scalar-relativistic r²SCAN run on isolated neutral S–Te atom pair, lowest electronic state found, spin-unrestricted (remark: the basis may hold a barely bound electron too tightly) finished: expectation value of the total spin-squared operator S² at r = 0.4 Å = 0.00
scalar-relativistic r²SCAN run on isolated neutral C–Y atom pair, lowest electronic state found, spin-unrestricted finished: expectation value of the total spin-squared operator S² at r = 0.9 Å = 0.75, expectation value of the total spin-squared operator S² at r = 1 Å = 0.75, expectation value of the total spin-squared operator S² at r = 1.1 Å = 0.75, expectation value of the total spin-squared operator S² at r = 1.2 Å = 0.75, expectation value of the total spin-squared operator S² at r = 1.3 Å = 0.75, expectation value of the total spin-squared operator S² at r = 1.4 Å = 0.75